Calculated properties

Formula & Symmetry & Case & Method & Remark & Result \\
\hline
hexagonal Pb₂Rh₃Ba & #191 & - & BLYP & - & N(E) within ~0.4 eV of EF 0.486 states/eV per atom \\
tetragonal AlNi₂ & #140 & - & vdW-DF-C09 & - & N(E) within ~0.4 eV of EF 0.752 states/eV per atom \\
tetragonal RhIrFe₂Ti₄ & #123 & superlattice with 1/1 periodicity & LDA & - & N(E) within ~0.4 eV of EF 0.893 states/eV per atom; spin polarisation in the vicinity of the Fermi level 24.60 %; largest on-site spin moment 0.912 μB \\
orthorhombic Ni₄MoV & #47 & superlattice with 1/1 periodicity & r²SCAN & - & N(E) within ~0.4 eV of EF 0.756 states/eV per atom; modulus of rigidity (Hill average) 97.31 GPa; Hill Young's modulus EH 257.7 GPa; VRH Poisson's ratio 0.324; isotropic aggregate VP 6.403 km s⁻¹; shear sound speed (polycrystalline) 3.266 km s⁻¹ \\
tetragonal GaInZrTa & #99 & - & WC & - & N(E) within ~0.4 eV of EF 0.503 states/eV per atom \\
SrAuSn2 & Cmcm & - & WC & - & N(E) within ~0.4 eV of EF 0.346 states/eV per atom \\
tetragonal Au₂PdCuPt₂Ti₂ & #115 & superlattice with 1/1 periodicity & LAK & - & N(E) within ~0.4 eV of EF 0.541 states/eV per atom \\
trigonal Sr₂Ag₂AsBi & #156 & - & OFR2 & - & N(E) within ~0.4 eV of EF 0.085 states/eV per atom \\
tetragonal PtPdZrSi₂ & #119 & - & TPSS & - & N(E) within ~0.4 eV of EF 0.531 states/eV per atom \\
Y2CuInC & P4/mmm & - & PBEsol+U+SOC & - & N(E) within ~0.4 eV of EF 0.702 states/eV per atom \\
monoclinic GaPdNiBa & #10 & superlattice with 1/1 periodicity & r²SCAN & - & N(E) within ~0.4 eV of EF 0.526 states/eV per atom \\
cubic Ir₃Cr & #221 & - & SCAN & - & N(E) within ~0.4 eV of EF 0.603 states/eV per atom; spin polarisation in the vicinity of the Fermi level 41.61 %; largest on-site spin moment 2.101 μB \\
rhombohedral Sc₂GeS & #166 & - & optB88-vdW & - & N(E) within ~0.4 eV of EF 0.349 states/eV per atom \\
Mo4Rh2CoNi & Pmm2 & 1 + 1 superlattice & OFR2 & doubtful: the average over energy may be far from the value at the Fermi level itself, and can even change the other way & N(E) within ~0.4 eV of EF 0.801 states/eV per atom \\
orthorhombic NiCoMn₂Si₂ & #26 & superlattice with 1/1 periodicity & optB88-vdW & - & N(E) within ~0.4 eV of EF 0.711 states/eV per atom; spin polarisation in the vicinity of the Fermi level -11.76 %; largest on-site spin moment 2.526 μB \\
tetragonal Rh₅Cr & #123 & - & TASK & - & N(E) within ~0.4 eV of EF 1.131 states/eV per atom \\
orthorhombic Hf₄C₃S & #65 & - & r²SCAN & - & N(E) within ~0.4 eV of EF 0.232 states/eV per atom \\
YGe2 & I41/amd & - & HSE06 & - & N(E) within ~0.4 eV of EF 0.306 states/eV per atom \\
trigonal Y₃AsTe₂ & #164 & - & MS-PBEl & - & N(E) within ~0.4 eV of EF 0.467 states/eV per atom \\
orthorhombic Pd₂MnSi & #63 & - & GGA-PBEsol & - & N(E) within ~0.4 eV of EF 0.425 states/eV per atom; spin polarisation in the vicinity of the Fermi level -23.90 %; largest on-site spin moment 3.725 μB \\
A15 RhCr₃ & - & - & GGA-PBEsol & - & N(E) within ~0.4 eV of EF 1.432 states/eV per atom \\
trigonal Ir₄NiCoSi₄ & #164 & superlattice with 1/1 periodicity & OFR2 & - & N(E) within ~0.4 eV of EF 0.362 states/eV per atom \\
Ru2Co2Cu2AlGa & P4mm & 2 + 2 superlattice & r²SCAN & - & N(E) within ~0.4 eV of EF 0.794 states/eV per atom; spin polarisation in the vicinity of the Fermi level -57.66 %; largest on-site spin moment 1.453 μB \\
hexagonal NiVSi & #194 & - & rSCAN & - & N(E) within ~0.4 eV of EF 0.911 states/eV per atom \\
orthorhombic AgTi₂Zr₂ & #67 & superlattice with 2/2 periodicity & HSEsol & doubtful: the cells may differ in a second way, such as a distortion that only some of them made, so their differences needn't come from the stated change & N(E) within ~0.4 eV of EF 0.730 states/eV per atom \\
orthorhombic Rh₅Mn & #65 & - & GGA-PBEsol & - & N(E) within ~0.4 eV of EF 1.177 states/eV per atom; spin polarisation in the vicinity of the Fermi level 24.67 %; largest on-site spin moment 2.604 μB \\
PdCuTe2Se2 & P2 & 4 + 4 superlattice & TASK & - & N(E) within ~0.4 eV of EF 0.417 states/eV per atom \\
CdHgSn2Se2 & Pmma & 2 + 2 superlattice & SCAN & doubtful & N(E) within ~0.4 eV of EF 0.150 states/eV per atom \\
Ti & P6/mmm & - & LDA & - & N(E) within ~0.4 eV of EF 1.238 states/eV per atom \\
Co2Ni2In2BiSb & Pm & 1 + 1 superlattice & r²SCAN & - & N(E) within ~0.4 eV of EF 0.676 states/eV per atom \\
MgZrCo2Ni2 & Imm2 & 1 + 1 superlattice & r²SCAN & - & N(E) within ~0.4 eV of EF 0.827 states/eV per atom; spin polarisation in the vicinity of the Fermi level -39.53 %; largest on-site spin moment 1.449 μB \\
B11 AgTi & #129 & - & GGA-PBEsol & doubtful: the average over energy may be far from the value at the Fermi level itself, and can even change the other way & N(E) within ~0.4 eV of EF 0.584 states/eV per atom \\